DFT results

CHf₂N (P4/nmm) | AM05 (remark: doubtful: it includes the strain energy of another functional's geometry) | heat of formation: -1.6 eV atom⁻¹
Pd₂Pt₅Zn (I4/mmm), Al atom occupying a Pt lattice site (Al(Pt)) (next to 8 Pt and 4 Zn), 1/25 substitution | optPBE-vdW | density of states within about 0.4 eV of the Fermi energy: 0.990 states/eV per atom
Ag₂AuSe₄Si (I4̄2m), Al atom occupying a Si lattice site (Al(Si)), 1/4 substitution | HSE | energy of substitution: -0.4 eV
NiO₈Pt₃, neutral O monovacancy (V(O)) (next to 1 Ni and 2 Pt) in a sheet, supercell of 36 atoms | GGA-PBEsol | conduction band minimum below the vacuum level: 6.5 eV